Computed values

Y$_6$Ni$_2$S in No. 14; DFT-r2SCAN; magnitude of C$_Q$(S): 1.82 MHz; maximum sulfur nuclear quadrupole resonance (NQR) frequency: 0.913 MHz
NbAs(001) deposited on W$_5$Si$_3$(100); r2SCAN+rVV10 (remark: the work of separation and contact potential missed their lab checks); separation work: 2.49 J m⁻²; contact potential difference Φ(NbAs) − Φ(W$_5$Si$_3$): 0.06 eV
Gd$_x$Y$_{1-x}$VO$_4$ (x = 0.125) in No. 141, disordered solid solution; DFT-r2SCAN; net spin magnetic moment per atom: 0.00 Bohr magnetons per atom
sulphotsumoite (Bi$_3$Te$_2$S); HSE06 + SOC; thermopower of the undoped material at 900 K assuming DOS-proportional scattering: 29 μV/K
RbF$_2$ in No. 139; r2SCAN shifted to the HSE06 gap; Abbe value: 28
Ca$_4$Al$_6$O$_{12}$Te in No. 217, 300 K; DFT-r2SCAN; phonon frequency below which 50% of the heat is carried: 54 cm-1
β-YF$_3$, point defect O$_{\mathrm{F}}$, Wyckoff position 4c at (0.48, 0.25, 0.91), growth conditions giving the defect its lowest formation energy; r2SCAN with HSE06 band edges; E$_f$(q = +1, E$_F$ = E$_{VBM}$): -0.24 eV
Rh2AuGa in P4/mmm, 197Au Mössbauer spectrum; DFT-r2SCAN; Au Mössbauer ΔE$_Q$: 0.26 mm/s; V$_{zz}$(Au): 2.50 ×10²¹ V/m²; Au-site field-gradient asymmetry parameter: 0.00
VNiPt4 in Cmmm; DFT-r2SCAN; Ni-site field-gradient asymmetry parameter: 0.29
Ca$_2$IrPd$_3$Si$_4$ in No. 115, 193Ir Mössbauer spectrum; DFT-r2SCAN; Ir Mössbauer ΔE$_Q$: -0.38 mm/s; V$_{zz}$(Ir): -2.48 ×10²¹ V/m²; Ir-site field-gradient asymmetry parameter: 0.00
La$_2$Pt$_4$AuGe$_3$ in No. 115; DFT-r2SCAN; magnitude of C$_Q$(Au): 149 MHz; maximum gold nuclear quadrupole resonance (NQR) frequency: 74.7 MHz
CoRhSb$_2$ in No. 164; DFT-r2SCAN (remark: The state that began with all its spins parallel has lost its moments, and lies 6.3 meV per spin above this order in r2SCAN, which is far less than parallel spins do in the model. So its spins don't follow the model, and none of these values can be relied on); Curie–Weiss θ: -201 K
Lu$_2$Si$_2$O$_7$ in No. 96; DFT-r2SCAN; largest linear electro-optic coefficient: 0.02 pm/V; maximum electro-optic figure of merit n³r: 0.13 pm/V
BaGeSi$_3$O$_9$ in No. 188, point defect Al$_{\mathrm{Si}}$, under the most favorable growth conditions for the defect; r2SCAN with HSE06 band edges (remark: further charges may be stable); E$_f$(q = +1, E$_F$ = E$_{VBM}$): 2.71 eV
Yb$_3$AuO$_6$ in No. 2; DFT-r2SCAN; V$_{zz}$(Au): 12.7 ×10²¹ V/m²; Au-site field-gradient asymmetry parameter: 0.51; magnitude of C$_Q$(Au): 168 MHz; maximum gold nuclear quadrupole resonance (NQR) frequency: 87.4 MHz
BaTaNiS$_3$ in No. 11; DFT-HSE06; theoretical E$_g$: 0.68 eV
Bi$_2$ZnTiO$_6$ in No. 8, CB electrons; HSE06 + SOC; peak thermoelectric power factor per relaxation time at room temperature for a thermopower magnitude of 100 μV/K or more: 2.7 ×10¹⁰ W/(m K² s)
MgMoTeO6 in P21212; r2SCAN+rVV10; Mg RMS displacement per axis at 0 K: 0.053 Å; Mo RMS displacement per axis at 0 K: 0.036 Å; Te RMS displacement per axis at 0 K: 0.033 Å; O RMS displacement per axis at 0 K: 0.061 Å
ordered Mg$_{0.5}$Zn$_{0.5}$Se in No. 33, point defect Se$_{\mathrm{i}}$; r2SCAN+rVV10 with HSE06 band edges (remark: further charges may be stable); (2−/0) level's depth below the conduction band minimum: 0.60 eV
Pnma PbBr2(001) on R3m MoS2(0001); r2SCAN+rVV10 with HSE06 band edges (remark: this method missed its lab check); ΔE$_c$ (PbBr$_2$ relative to MoS$_2$): 0.78 eV
CaMg$_5$Au$_2$ in No. 71; DFT-r2SCAN; V$_{zz}$(Au): -8.70 ×10²¹ V/m²; Au-site field-gradient asymmetry parameter: 0.42
Ca6Au2S in P21/c, 197Au Mössbauer spectrum; DFT-r2SCAN; Au Mössbauer ΔE$_Q$: 1.34 mm/s; V$_{zz}$(Au): 11.2 ×10²¹ V/m²; Au-site field-gradient asymmetry parameter: 0.91
La2MnRh2 in Immm; DFT-r2SCAN; 55 component of the elastic stiffness tensor in Voigt notation: 6.3 GPa
KAg$_2$SbS$_4$ in No. 121, r2SCAN+rVV10 optimized structure; G₀W₀@PBE; theoretical direct band gap: 2.29 eV
Ti$_5$Ru$_4$Au in No. 123; DFT-r2SCAN; V$_{zz}$(Au): -3.72 ×10²¹ V/m²; Au-site field-gradient asymmetry parameter: 0.00; magnitude of C$_Q$(Au): 49.1 MHz; maximum gold nuclear quadrupole resonance (NQR) frequency: 24.6 MHz
LiIrSb in No. 129, 193Ir Mössbauer spectrum; DFT-r2SCAN; Ir Mössbauer ΔE$_Q$: 0.84 mm/s; V$_{zz}$(Ir): 5.42 ×10²¹ V/m²; Ir-site field-gradient asymmetry parameter: 0.00
Zr$_2$AuB$_2$ in No. 65, 197Au Mössbauer spectrum; DFT-r2SCAN; Au Mössbauer ΔE$_Q$: 0.22 mm/s
Na$_4$CuAuAs$_2$ in No. 12, 197Au Mössbauer spectrum; DFT-r2SCAN; Au Mössbauer ΔE$_Q$: -5.23 mm/s; V$_{zz}$(Au): -48.1 ×10²¹ V/m²; Au-site field-gradient asymmetry parameter: 0.39
SrLaCuTe2Se in Cmcm; r2SCAN+rVV10 and r2SCAN; polaron-renormalized hole effective mass: 0.95 m_e
amorphous SiO$_2$/largely crystalline HfO$_2$ stack with an Mo–Te oxide layer, 75% Mo and 25% Te; DFT-r2SCAN (remark: a learned potential made the glass; the threshold shift missed its lab check); per-cation energy referenced to the corresponding crystalline oxide: -0.113 eV
GaN–amorphous Sc$_{0.7}$Si$_{0.3}$O$_{1.41}$N$_{0.16}$ interface; r2SCAN with hybrid band edges (remark: a learned potential made the glass; this method missed its lab check); valence band discontinuity (barrier for holes from GaN into Sc$_{0.7}$Si$_{0.3}$O$_{1.41}$N$_{0.16}$): 0.39 eV
PtAg$_2$Zn$_6$ in No. 15; DFT-r2SCAN; V$_{zz}$(Pt): -8.77 ×10²¹ V/m²; Pt-site field-gradient asymmetry parameter: 0.28